Simulation summary

1. porous organosilicate glass (SiCOH) with a CH3:Si ratio of 2:3 (Si$_{27}$C$_{18}$O$_{45}$H$_{54}$ model), one Ne atom, min.-energy site, 1 cell, d(center–nearest atom) = 2.46 Å in pristine glass, min. contact d(Ne···H) = 2.54 Å: r2SCAN on r2SCAN+rVV10 geometries (remark: not checked against measurements; the glass is a bond-switching model) dissolution energy (referenced to the free gas, negative if favorable) -0.04 eV